Calculated properties

- copper (110) surface, bare before adsorption, with 11.2 × 10¹⁴ I atoms/cm² adsorbed, 0.72 nm² cell: r2SCAN+rVV10 (remark: a rebuilt layer, which a real surface needn't reach; this method missed its lab check on level shifts) WF 5.60 eV, work function change upon surface modification 1.05 eV
- titanium monosilicide (TiSi) (Pnma, No. 62), chemical (antisite) disorder, long-range order parameter 0.50, where 1 is ordered and 0 random: PBEsol (remark: run without spin, though such a defect may be magnetic; the lattice partly rebuilt itself on relaxing; a cell changed shape, which a film might not allow) DOS at E_F 0.70 states/(eV atom), excess energy per atom over the defect-free crystal 0.366 eV per atom
- gas-phase dissociative ionization e⁻ + 1-C6H12 → CH2CHCH2CH2CH2 + CH3⁺ + 2 e⁻, parent molecule: 1-hexene: ωB97M-V//ωB97X-D3(BJ) thermochemical onset at 0 K 13.52 eV
- Al-terminated L12 Al3Sc(100) with one adsorbed N atom per cell, 134 Å² surface cell: r²SCAN (remark: not checked against measurements) share of surface-reflected electrons that conserve k∥ 0.51, interband reflection probability of electrons 0.26
- the reaction Al(iPr-amd)I* → Al(iPr-amd)* + I* on Al/Co-terminated CoAl(110), iPr-amd: N,N'-diisopropylacetamidinate: optB88-vdW//rev-vdW-DF2 (remark: the same calculation in rev-vdW-DF2 missed its lab check; a bond is so stretched that an adsorbate may be little more than its pieces) activation energy (E_a) relative to the adsorbed reactant state 0.36 eV
- YAl (Cmcm), antisite disorder, long-range order parameter 0.00, where 1 is ordered and 0 random, atoms at rest, averaged over directions: r2SCAN + Kubo-Greenwood on PBEsol geometries (remark: not checked against measurements; even the perfect host changes shape in PBEsol, so it may not keep this structure; the lattice partly rebuilt itself on relaxing; a cell changed shape, which a film might not allow) electrical resistivity in the T → 0 limit 207 μΩ-cm
- α-quartz silicon dioxide (P3221, No. 154), interstitial Fe, charge +2, spin 2, about C1 symmetry, nucleus: Si with 4 O at 1.58 to 1.67 Å, 2.85 Å from the atom with the most spin, mean of 2 alike: r2SCAN on HSE06 geometries (remark: the isotropic part lacks core polarization) ²⁹Si isotropic hyperfine coupling constant -0.45 MHz, axial component b of the ²⁹Si hyperfine tensor (A∥ = a + 2b) -0.65 MHz
- cyclo[CH(SiCl)CHCHCHCH] adsorbed on Co/Si-terminated CoSi2(110): rev-vdW-DF2 longest carbon-carbon bond length in the adsorbate 1.56 angstrom
- ruthenium metal (Ru) (P63/mmc, No. 194), free-standing (0001) slab, 0.64 nm thick,, 3 atomic layers, with 7.9 O atoms/nm² adsorbed in an ordered layer on the top face: PBEsol on rescaled r2SCAN geometries (remark: not checked against measurements) E_ads per O atom (vs. ½ O2, negative = exothermic, ZPE excluded) -2.77 eV
- diamond cubic elemental silicon (Fd-3m, No. 227), interstitial Cl paired with substitutional Sb, net spin 1 μB at charge +1 and 0 μB at charge 0, in a metastable form at charge 0: HISS (remark: one charge is never the lowest (negative U); the pair isn't bound at some charges; such values missed their lab check) vertical luminescence energy for conduction-band electron capture, initial defect charge +1 0.07 eV, vertical photoionization energy for electron emission from charge state 0 0.65 eV, E_em for hole capture at q = 0 (vertical, if radiative) 0.77 eV, optical ionization energy (vertical) for hole detrapping from charge +1 1.35 eV
- HfO2:Gd (6.25 cat%) in the monoclinic P21/c phase with compensating V_O on 1.56% of sites, stress-free, one quasi-random Hf30Gd2O63 cell: PBEsol (remark: not checked against measurements) pseudocubic short-axis length 5.137 angstrom, pseudocubic lattice parameter b_pc, with a_pc ≤ b_pc ≤ c_pc 5.188 angstrom, longest pseudocubic lattice constant 5.302 angstrom
- Ru/o-Hf0.5Zr0.5O2/Ru stack in short circuit ((111)-oriented Pca2_1 film, (0001)-oriented metal), 6 cation planes thick, ordered alloy, hcp Ru strained to fit the film, abrupt single-domain model, polarization counted from cubic fluorite, with 1/4 O added for each outermost cation at its top interface, polarized toward the top interface: LDA on r2SCAN+rVV10 geometries (remark: not checked against measurements; includes any change in the interface's reconstruction) formation energy of the O-rich interface from the stoichiometric one, referenced to O2 at 0 K without correction -3.57 eV per O added
- reaction TaH3(cyclo[CCHCHCHCH])(Cp)* → TaH3(Cp)* + cyclo[CCHCHCHCH]* on Si-terminated TaSi2(10-12): rev-vdW-DF2 (remark: this method missed its lab check; the barrier may be too low, as DFT didn't follow the whole path) activation energy (E_a) relative to the adsorbed reactant state 0.61 eV
- low-density non-crystalline InGaZnO4 (mass density 5.24 g/cm³), O atom (neighbours In at 2.12 Å (which has 4 O), In at 2.15 Å (5 O), Zn at 2.15 Å (4 O); 2.22 Å from the defect) at an O vacancy (charge +2; the missing O was bonded to 1 In, 1 Ga and 1 Zn; nearest metals In at 1.8 Å, Zn at 2.1 Å, Ga at 2.5 Å, Zn at 2.8 Å and Zn at 3.1 Å): r2SCAN ΔSCF (remark: not checked against measurements; a learned potential made the glass; includes a lasting rearrangement of the glass; without the cell's charged background, about 0.2 eV higher per unit of positive charge) ΔE_B(O 1s) with respect to the pristine-film O average 0.26 eV
- bare cobalt(0001), tetrakis(dimethylamido)hafnium adsorbed on a full inhibitor layer of butanethiol (bound by BuSH → C4H9S* + ½ H2; 6.1 per nm²), less one molecule per cell,, 1.47 nm² cell: rev-vdW-DF2//r2SCAN+rVV10 (remark: not checked against measurements) energy of molecular adsorption, with negative values meaning bound -0.48 eV
- gas-phase reaction BMe2(CH2SiMe3) → BMe2 + CH2SiMe3: r2SCAN-D4//PBE0-D3(BJ) (remark: not checked against measurements) bond strength as the dissociation enthalpy at T = 298 K 407.5 kJ mol⁻¹